product complex of the gas-phase protolysis RuOF4 + (CH3)2NNH2 → RuO(CH3N(CH3)NH)F3 + HF, spin multiplicity 1 by ωB97X-D3(BJ) -> Ru–F distance (bond broken in the reaction) 3.76 angstrom, Mayer bond order of the Ru–F bond broken in the reaction 0.00, H–N distance (bond broken in the reaction) 3.32 angstrom, Mayer bond order of the H–N bond broken in the reaction 0.00, Ru–N distance (bond formed in the reaction) 1.94 angstrom, Mayer bond order (MBO) of the Ru–N bond created during the reaction 1.41
gas-phase silylation reaction RuF5 + Si2Cl6 → Ru(SiCl3)F4 + SiCl3F by ωB97X-D3(BJ) -> Ru–F bond distance (reacting bond, first reactant) 1.83 angstrom, Mayer's bond order for the reacting ruthenium-fluorine bond in the first-listed reactant 0.89, q(Ru) (Hirshfeld, reactant 1) 1.02 e, Si-Si bond length (reacting bond, second reactant) 2.31 angstrom, bond order (Mayer) of the second reactant's Si-Si bond involved in the reaction 0.90, reaction-site Si charge in the second reactant from Hirshfeld population analysis 0.24 e